At the r²SCAN ΔSCF on r²SCAN+rVV10 geometries level, a surface In atom (bonded to 4 O, and to 2 F of the adsorbate; 1.3 Å below the adsorbate-free surface's top heavy atom) beside intact adsorbed MoF6 on amorphous InGaZnO4 with 6.9 OH per nm² (coverage 0.86 per nm²) (remark: its lab check passed, but had no case like this; one small patch, and a learned potential made the glass; the surface is metastable, as it has a lower form; at best metastable, as a reacted form is lower; a bond of the surface opens) shows a core-level In 3d5/2 binding-energy shift (relative to the substrate's own line) of 0.74 eV, an initial-state part of the In 3d5/2 shift (relative to the substrate's own line) of 0.39 eV and a final-state (screening) part of the In 3d5/2 shift (relative to the substrate's own line) of 0.35 eV.
At the PBEsol ΔSCF on r²SCAN+rVV10 geometries level, an In atom (in CH5InN; bonded to N and C, and to 3 N of the surface) of the adsorbed product of the step N-InMe2* + NH3 → N-InMe(NH2)* + CH4 (earlier: InMe3 binds at N-H and loses Me as CH4) on β-Si3N4(0001) surface with 6.0 NH2 and 6.0 NH groups per nm² (at a coverage of 0.67/nm²) (remark: not checked against measurements; the product may have lower forms) shows a core-level In 3d5/2 binding-energy shift (relative to In bonded to 3 C in gaseous InMe3) of -2.55 eV.
According to HSE06 ΔSCF on r²SCAN+rVV10 geometries, a surface In atom (bonded to 5 O, and to Cl of the adsorbate; 0.9 Å below the adsorbate-free surface's top heavy atom; one of 2 alike) beside reacted MoO2Cl2 (split into ClMoO2 (on In and O) and Cl (on In)) on pristine bixbyite-type In2O3(111) (at a coverage of 0.56/nm²) (remark: its lab check passed, but had no case like this; other products may be lower) has a core-level In 3d5/2 binding-energy shift (relative to the substrate's own line) of 0.01 eV.
At the HSE06 ΔSCF on r²SCAN+rVV10 geometries level, an In atom (in C2H8HfInO3; bonded to 2 C and 2 O) of the adsorbed product of the step Hf-O-H* + InMe3 → Hf-O-InMe2* + CH4 (earlier: HfCl4 binds at O-H and loses Cl as HCl, then H2O replaces the grafted group's Cl with OH, releasing HCl (three times)) on OH-terminated α-cristobalite SiO2(101) bearing 4.9 single Si–OH groups per square nanometer (at a coverage of 0.61/nm²) (remark: not checked against measurements; the product may have lower forms) shows a core-level In 3d5/2 binding-energy shift (relative to In bonded to 3 C in gaseous InMe3) of 0.07 eV.
According to HSE06 ΔSCF on r²SCAN+rVV10 geometries, an In atom (bonded to 3 N) of gaseous tris(dimethylamido)indium (In(NMe2)3) (free molecule) (remark: its lab check passed, but lacked some of these elements) has a core-level In 3d5/2 binding-energy shift (relative to In bonded to 3 C in gaseous InMe3) of -0.28 eV.
According to r²SCAN ΔSCF on r²SCAN+rVV10 geometries, a surface In atom (bonded to 3 P, and to N of the adsorbate; 0.1 Å below the adsorbate-free surface's top heavy atom) beside the adsorbed product of the step SiMe3(NMe2) → SiMe3* + NMe2* on clean InP(110) surface (at a coverage of 0.68/nm²) (remark: its lab check passed, but had no case like this; the product may have lower forms) has a core-level In 3d5/2 binding-energy shift (relative to the substrate's own line) of -0.42 eV, an initial-state part of the In 3d5/2 shift (relative to the substrate's own line) of -0.68 eV and a final-state (screening) part of the In 3d5/2 shift (relative to the substrate's own line) of 0.26 eV.